Calculated properties

When BaSn (Cmcm, No. 63) (r²SCAN geometry, c < a < b setting) is calculated with DFT-PBEsol, the ballistic conductance per area (across the (111) plane) is 0.144 ×10¹⁵ S/m².
We ran scalar-relativistic r²SCAN on an isolated system of one neutral gallium atom and one neutral lutetium atom (spin treatment: unrestricted, state: lowest found) and found that its expectation value of S² (2.4 Å apart) is 2.18.
When tungsten on an aluminum site at an antiphase domain boundary lying on (110) in rhodium aluminide (Pm3̄m, No. 221) (fault vector 1/2[11̄1], slid laterally off the ideal configuration) is calculated with DFT-r2SCAN, the Bader charge of W (on the site nearest the fault plane) is 0.88 e, the distance from W to its nearest atom (on the site nearest the fault plane) is 2.513 Å, the Bader charge of W (far from the fault) is 1.00 e, the distance from W to its nearest atom (far from the fault) is 2.587 Å and the relaxation volume (far from the fault) is 6.6 Å³.
When an extra magnesium atom in CH₂-bridged organosilicate glass (SiCOH) with a CH₂ bridge fraction of 0.25 (mean of per-cell minimum-energy sites) is calculated with PBEsol on r²SCAN geometries (remark: not checked against measurements; the glass is a bond-switching model), the transition level above valence band (+2/0) is 2.35 eV.
When an O vacancy decorated with 2 Cl near the interface of amorphous SiO₂ on amorphous InGaZnO₄ (model no. 2) (depth in a-InGaZnO₄ = 1.2 Å, relative to interface 1) is calculated with DFT-HSE06 (remark: one site in one model; a metastable level; includes a wider rearrangement of the stack; this method missed its lab check), the transition level above valence band of amorphous InGaZnO4 (+2/+1) is 1.89 eV and the transition level above valence band of amorphous InGaZnO4 (+1/0) is 0.64 eV.
When an oxygen-vacancy complex (V_C–O_C) in cubic diamond (carbon) (charge -2, spin 1, about Cs symmetry, nucleus: C with 3 C at 1.49 to 1.50 Å, 2.69 Å from the atom with the most spin, mean of 2 alike) is calculated with DFT-HSE06, the isotropic ¹³C hyperfine coupling a is 138 MHz, the axial ¹³C hyperfine coupling b (A∥ = a + 2b) is 26.8 MHz, the net spin on the atom (in its Voronoi cell) is 0.506 electrons, the net s spin on the atom (in its PAW sphere) is 0.046 electrons and the net p spin on the atom (in its PAW sphere) is 0.296 electrons.
When Mn substituting for Co at the Σ11 (113)[1-10] symmetric tilt grain boundary in fluorite CoSi2 (1.07 solute atoms per nm²) is calculated with LDA + Landauer transport (remark: the same calculation in r2SCAN missed its lab check on pure metals' clean boundaries; the functionals differ widely on the added resistance; what a magnetic solute adds depends strongly on the functional; the functionals differ on the solute's moment; may not be converged), the specific resistance added to the clean boundary's is 0 fΩ m², the specific resistance is 1.86 fΩ m², the mean electron reflection probability is 60.2 % and the Landauer conductance per area is 0.3239 ×10¹⁵ S/m².
When the gas-phase dissociative ionization e⁻ + AlMe2(NSi2H6) → AlMe2⁺ + NSi2H6 + 2 e⁻ is calculated with B2GP-PLYP-D3(BJ)//ωB97X-D3(BJ) (remark: not checked against measurements), the thermochemical threshold energy at 0 K is 11.13 eV.
We ran DFT-r2SCAN on an H atom (neighbours Zn at 1.79 Å (which has 3 O), In at 1.94 Å (5 O); nearest O at 2.73 and 2.86 Å) at an O vacancy holding one H (charge +1; as H on metal; the missing O was bonded to 1 In, 1 Ga and 1 Zn; nearest metals Zn at 1.8 Å, In at 2.0 Å, Ga at 2.8 Å, Zn at 3.0 Å and Zn at 3.3 Å) in reduced-density amorphous InGaZnO₄ (ρ = 5.24 g cm⁻³) (remark: such values missed their lab check, which had only other elements; a learned potential made the glass; the structure isn't a minimum in HSE06) and found that its quadrupole coupling C_Q of ²H is 0.055 MHz and its field-gradient asymmetry η is 0.10.
We ran scalar-relativistic ωB97M-V on an isolated system of one neutral bromine atom and one neutral palladium atom (state: lowest found, energy reference: free atoms) (remark: not checked against measurements) and found that its interaction energy (2.2 Å apart) is -2.183 eV.
When HfO₂:Al,Ti (P21/c monoclinic), Al on 6.25% and Ti on 3.12% of cation sites, compensating vacancies on 1.56% of O sites (zero pressure, one Hf₂₉Al₂TiO₆₃ SQS) is calculated with DFT-r2SCAN, the mean static permittivity (at fixed strain) is 18.3, the lowest principal static permittivity (at fixed strain) is 15.0, the middle principal static permittivity (at fixed strain) is 18.7 and the highest principal static permittivity (at fixed strain) is 21.2.
When a Hf atom (bonded to 4 Br, and to W of the surface) of intact adsorbed HfBr4 on W(110) (clean surface) (surface concentration Γ = 0.88 nm⁻²) is calculated with PBEsol ΔSCF on r²SCAN+rVV10 geometries (remark: not checked against measurements; at best metastable, as a reacted form is lower; less sure for a transition metal in a compound), the core-level Hf 4f7/2 binding-energy shift (relative to Hf bonded to 4 Br in gaseous HfBr4, after adding the adsorbate-free surface's work function) is -3.40 eV.
When the reaction SiH4(g) + H* → SiH3* + H2(g) (exchange with a surface group; the molecule's Si atom gives one of its own H atoms to the leaving group, and takes the surface's) at a surface Si atom that is rebonded to a step on hydrogen-covered silicon (001)-2×1 surface containing rebonded SB steps (lateral cell area of 4.73 nm²) is calculated with transition-state theory on rev-vdW-DF2//r²SCAN+rVV10 (remark: not checked against measurements), the log10 of the rate of crossing the barrier in s⁻¹ (from the gas at 1 Torr, per free site, 400 °C) is -9.8, the log10 of the rate of crossing the barrier in s⁻¹ (from the gas at 1 Torr, per free site, 600 °C) is -6.3, the log10 of the rate of crossing the barrier in s⁻¹ (from the gas at 1 Torr, per free site, 800 °C) is -4.1 and the log10 of the rate of crossing the barrier in s⁻¹ (from the gas at 1 Torr, per free site, 1000 °C) is -2.5.
We ran r²SCAN (VASP) on B on C's site at the double Shockley stacking fault (6,2) on (0001) in SiC (P63mc) (4H polytype, Zhdanov numbers counted towards the Si face, charge -1) (remark: not checked against measurements; uncertain by about 0.01 eV from the potential step across the fault) and found that its segregation energy (on the site nearest the fault plane, negative if bound, from the bulk's cubic site, from the side of the polar fault on which the guest's energy is lower) is 0.169 eV and its segregation energy (on the lowest site near the fault, negative if bound, from the bulk's cubic site, from the side of the polar fault on which the guest's energy is lower) is 0.105 eV.
We ran PBE0-D3(BJ) on r²SCAN+rVV10 geometries on one HCl molecule in hydrogenated amorphous silicon carbide (SiC:H) with 42% H (modelled as Si40C44H60) (at one cell's lowest site, centred 2.25 Å from the nearest atom of the undisturbed glass, closest contact H to C 1.79 Å) (remark: not checked against measurements; the glass is a bond-switching model; for the intact gas, which may also react with the glass) and found that its solution energy (from the free gas, negative if bound) is -0.25 eV.
When an initially uncovered monoclinic-phase ZrO₂ (1̄11) facet following adsorption of 10.5 HF per square nanometre (A = 1.33 nm² per surface cell) is calculated with r²SCAN+rVV10 (remark: a rebuilt layer, which a real surface needn't reach; from a provisional projection), the mean H-O ICOHP (added H bonded to 1 O) is -9.23 eV and the mean H-O bond order ICOBI (added H bonded to 1 O) is 0.74.